Calculated properties

In the lab, unstrained MnCoP (Pnma) shows a saturation moment per atom of 1 μB (approximate).
Q: What does PBEsol give for MnCoP (P-62m) (+2.4% biaxial strain in the (0001) plane)?
A: The net magnetization is 1.02 μB/atom.

Q: What does PBE give for hexagonal MoVSe4 (P-6m2)?
A: The net magnetization is 0.15 μB/atom.

Task: estimate the LAK result for tetragonal CePtGa3 (I-4m2).
Answer: net magnetization 0.18 μB/atom

Q: What does PBEsol give for MnFe2Pd4Ni5 (Pmm2) (-1% biaxial strain in the (001) plane)?
A: The net magnetization is 1.19 μB/atom.

Q: What does PBEsol give for PtPdNi2 (I-4m2)?
A: The net magnetization is 0.53 μB/atom.

Task: estimate the PBEsol result for rhombohedral CrMn3Ge4 (R3) (-3.6% uniaxial strain along [0001]).
Answer: net magnetization 0.81 μB/atom

Task: estimate the PBEsol result for tetragonal La2ZnVO6 (P4/mmm).
Answer: net magnetization 0.08 μB/atom

Q: What does r²SCAN give for rhombohedral LuFe3B4O12 (R32)?
A: The net magnetization is 0.25 μB/atom.

Task: estimate the PBEsol result for a 2D sheet of VSeTe.
Answer: net magnetization 0.33 μB/atom

Q: What does r2SCAN+rVV10 give for maricite NaMnPO4 (Pnma) (-1.5% biaxial strain in the (100) plane) (remark: not the ground state)?
A: The net magnetization is 0.71 μB/atom.

Q: What does PBE give for tetragonal Ni2AlFe (P4/mmm) (+3% uniaxial strain along [001], other dimensions held)?
A: The net magnetization is 0.85 μB/atom.

Task: estimate the PBEsol result for a 2D sheet of chromium(III) oxychloride (+2.4% biaxial strain in its plane).
Answer: net magnetization 1.00 μB/atom

Q: What does PW91 give for LiMnF3 (P213) (remark: not the ground state)?
A: The net magnetization is 1.00 μB/atom.

Q: What does PBE give for Gd3AlGe (Pm-3m)?
A: The net magnetization is 4.29 μB/atom.

Task: estimate the r²SCAN result for CsCl-type CoSi (Pm-3m).
Answer: net magnetization 0.45 μB/atom

Task: estimate the PBE result for rhombohedral Ca2Nb3Co8Ni6 (R-3m).
Answer: net magnetization 0.47 μB/atom